DFT results

Crystal  Case  Theory  Remark  Result
a C dangling bond (backed by three Si) with added F near the interface of SiO2 on 4H-SiC(11-20)  0.9 Å into the 4H-SiC from interface 2  DFT-HSE06  one site in one model; the site was built around H, so may be tight; a lower structure may be missing; the passivant doesn't stay bonded at the defect; the defect moves or rebonds away from this site; its depth differs with its charge; not checked against measurements  F binding energy at fixed charge state q = -1 (free-atom reference, positive = bound) 3.12 eV
N substituting for O, with F added, near the a-HfO₂/a-In₂O₃ interface  2.3 Å into the a-In₂O₃ from interface 1  HISS  one site in one model; includes a wider rearrangement of the stack; an unsure charge correction; its depth differs with its charge; not checked against measurements  fluorine binding energy (positive when bound, relative to the free atom) for EF at the top of the valence band of amorphous In₂O₃ 2.63 eV; binding energy of F relative to a free F atom (positive if bound), Fermi level at midgap of amorphous In₂O₃ 4.16 eV
an O vacancy with added F near the interface of amorphous Al2O3 on amorphous SiO2  5.2 Å into the amorphous Al2O3 from interface 1  DFT-HSE06  one site in one model; a nearby site is lower; a lower state of another sort isn't counted; includes a wider rearrangement of the stack; a lower structure may be missing; not checked against measurements  fluorine binding energy (positive when bound, relative to the free atom) for EF at the top of the valence band of amorphous Al₂O₃ 2.91 eV; binding energy of F relative to a free F atom (positive if bound), Fermi level at midgap of amorphous Al₂O₃ 5.63 eV
Ge dangling bond backed by Si_2Ge, with added F, in the interface region of SiO₂ on a strain-relaxed Si₀.₅Ge₀.₅(001) substrate  depth in Si₀.₅Ge₀.₅ = 0.6 Å, relative to interface 2  HISS  one site in one model; the site was built around H, so may be tight; a lower structure may be missing; not checked against measurements  F binding energy at fixed charge state q = 0 (free-atom reference, positive = bound) 4.67 eV; binding energy with respect to free atomic fluorine (positive if favorable) for a Fermi level at the Si₀.₅Ge₀.₅ valence band edge 4.67 eV; energy cost of removing the bound F as a free atom with EF at mid-gap of Si₀.₅Ge₀.₅ 4.67 eV; F binding energy relative to the gas-phase atom (positive when bound, electron chemical potential at the Si₀.₅Ge₀.₅ CBM) 4.28 eV
an O vacancy with added F near the interface of amorphous Al2O3 on β-Ga2O3(-201)  3.1 Å into the amorphous Al2O3 from interface 1  DFT-HSE06  one site in one model; not checked against measurements  F binding energy at fixed charge state q = +1 (free-atom reference, positive = bound) 7.30 eV
nitrogen dangling bond with three Ga neighbours plus an added F atom, near the interface of an Al₂O₃ on GaN(0001) stack  Al₂O₃/GaN interface 2, nitrogen-polar (000-1) orientation of the GaN, 1.2 Å into the GaN  DFT-r2SCAN  one site in one model; the site was built around H, so may be tight; a lower structure may be missing; the passivant doesn't stay bonded at the defect; the defect moves or rebonds away from this site; its depth differs with its charge; not checked against measurements  F binding energy at fixed charge state q = -1 (free-atom reference, positive = bound) 3.37 eV; energy cost of removing the bound F as a free atom with EF at mid-gap of GaN 3.40 eV; F binding energy relative to the gas-phase atom (positive when bound, electron chemical potential at the GaN CBM) 4.58 eV
O vacancy with added F near the amorphous La₂O₃/amorphous SiO₂ interface  0.5 Å into the a-La₂O₃ from interface 1  HISS  one site in one model; includes a wider rearrangement of the stack; not checked against measurements  F binding energy at fixed charge state q = 0 (free-atom reference, positive = bound) 4.48 eV; detachment energy of fluorine as a free atom when the Fermi level lies at the conduction band edge of amorphous La₂O₃ 6.99 eV
an O vacancy with added F near the interface of amorphous Al2O3 on amorphous In3GaZn2O8  6.7 Å into the amorphous In3GaZn2O8 from interface 2  DFT-r2SCAN  one site in one model; the defect moves or rebonds away from this site; a lower structure may be missing; includes a wider rearrangement of the stack; its depth differs with its charge; not checked against measurements  fluorine binding energy (positive when bound, relative to the free atom) for EF at the top of the valence band of amorphous In₃GaZn₂O₈ 3.06 eV; binding energy of F relative to a free F atom (positive if bound), Fermi level at midgap of amorphous In₃GaZn₂O₈ 3.65 eV; detachment energy of fluorine as a free atom when the Fermi level lies at the conduction band edge of amorphous In₃GaZn₂O₈ 4.24 eV
N substituting for O, with F added, near the a-SiO₂/a-InGaZnO₄ interface  3.0 Å into the a-InGaZnO₄ from interface 1  DFT-r2SCAN  one site in one model; includes a wider rearrangement of the stack; an unsure charge correction; its depth differs with its charge; not checked against measurements  F binding energy at fixed charge state q = +5 (free-atom reference, positive = bound) 0.82 eV; F binding energy at fixed charge state q = +4 (free-atom reference, positive = bound) 5.41 eV; F binding energy at fixed charge state q = +3 (free-atom reference, positive = bound) 4.00 eV; F binding energy at fixed charge state q = +2 (free-atom reference, positive = bound) 4.52 eV; fluorine binding energy (positive when bound, relative to the free atom) for EF at the top of the valence band of amorphous InGaZnO₄ 3.06 eV; binding energy of F relative to a free F atom (positive if bound), Fermi level at midgap of amorphous InGaZnO₄ 3.81 eV
Si(001) surface covered with Si₂N₂O  Si dangling bond (backed by three Si, a centre of the Pb family) with added F near the interface, Si side of interface 1, d = 0.9 Å  DFT-HSE06  one site in one model; the site was built around H, so may be tight; a lower structure may be missing; not checked against measurements  F binding energy at fixed charge state q = 0 (free-atom reference, positive = bound) 5.34 eV; binding energy Eb with respect to a free F atom (EF at the Si VBM, Eb > 0 if bound) 5.21 eV; BE relative to gas-phase atomic F (EF = (EC + EV)/2 of Si, positive = favorable binding) 5.34 eV; Eb vs. free F atom (EF = EC of Si, positive if bound) 5.32 eV
Si dangling bond (backed by two Si and one O) with added F near the interface of HfO2/SiO2 on Si(001) (model 2)  0.6 Å into the silicon from its upper (001) interface with SiO₂ (interface 1)  DFT-r2SCAN  one site in one model; the site was built around H, so may be tight; a lower structure may be missing; not checked against measurements  F binding energy at fixed charge state q = 0 (free-atom reference, positive = bound) 6.35 eV; binding energy Eb with respect to a free F atom (EF at the Si VBM, Eb > 0 if bound) 6.35 eV; BE relative to gas-phase atomic F (EF = (EC + EV)/2 of Si, positive = favorable binding) 6.35 eV; Eb vs. free F atom (EF = EC of Si, positive if bound) 6.35 eV
As vacancy with added F near the Al₂O₃/Ga-terminated GaAs(001) interface  1.7 Å from interface 1 into the GaAs, whose upper (001) face is cation-terminated and abuts Al₂O₃  HISS  one site in one model; the defect moves or rebonds away from this site; includes a wider rearrangement of the stack; not checked against measurements  F binding energy at fixed charge state q = +2 (free-atom reference, positive = bound) 5.29 eV
V_N–F complex near the pseudomorphic Al₀.₂₅Ga₀.₇₅N/GaN(0001) interface  1.6 Å into the Al0.25Ga0.75N from interface 2, the N face, (000-1), of GaN against Al0.25Ga0.75N  HISS  one site in one model; not checked against measurements  F binding energy at fixed charge state q = +2 (free-atom reference, positive = bound) 6.88 eV; F binding energy at fixed charge state q = +1 (free-atom reference, positive = bound) 4.46 eV; F binding energy at fixed charge state q = 0 (free-atom reference, positive = bound) 5.31 eV; binding energy with respect to free atomic fluorine (positive if favorable) for a Fermi level at the GaN valence band edge 5.98 eV; energy cost of removing the bound F as a free atom with EF at mid-gap of GaN 5.68 eV; F binding energy relative to the gas-phase atom (positive when bound, electron chemical potential at the GaN CBM) 5.03 eV
Si₂=N• dangling bond with added F near the polar-face Si₃N₄/Al₀.₂₅Ga₀.₇₅N interface  4.6 Å from the N-face Al₀.₂₅Ga₀.₇₅N (000-1) interface (interface 2) into the amorphous Si₃N₄  DFT-r2SCAN  one site in one model; the site was built around H, so may be tight; a lower structure may be missing; a nearby site is lower; a lower state of another sort isn't counted; not checked against measurements  F binding energy at fixed charge state q = 0 (free-atom reference, positive = bound) 2.48 eV
an N vacancy with added F near the interface of Si3N4 on Si(001)  2.1 Å into the amorphous Si3N4 from interface 1  DFT-r2SCAN  one site in one model; includes a wider rearrangement of the stack; the defect moves or rebonds away from this site; not checked against measurements  F binding energy at fixed charge state q = 0 (free-atom reference, positive = bound) 7.81 eV; BE relative to gas-phase atomic F (EF = (EC + EV)/2 of Si, positive = favorable binding) 7.81 eV; Eb vs. free F atom (EF = EC of Si, positive if bound) 7.81 eV
V_O–F complex near the Si(001)/HfO₂ interface  d = 1.1 Å from interface 1 (upper Si(001)/a-HfO₂ interface) into amorphous HfO₂  DFT-r2SCAN  one site in one model; includes a wider rearrangement of the stack; not checked against measurements  F binding energy at fixed charge state q = 0 (free-atom reference, positive = bound) 4.52 eV; Eb vs. free F atom (EF = EC of Si, positive if bound) 5.29 eV
Al on Ga's site with added F near the interface of amorphous HfO2 on amorphous InGaZnO4  1.0 Å into the amorphous InGaZnO4 from interface 1  DFT-r2SCAN  one site in one model; the passivant doesn't stay bonded at the defect; includes a wider rearrangement of the stack; not checked against measurements  F binding energy at fixed charge state q = 0 (free-atom reference, positive = bound) 2.44 eV; fluorine binding energy (positive when bound, relative to the free atom) for EF at the top of the valence band of amorphous InGaZnO₄ 3.75 eV; binding energy of F relative to a free F atom (positive if bound), Fermi level at midgap of amorphous InGaZnO₄ 3.00 eV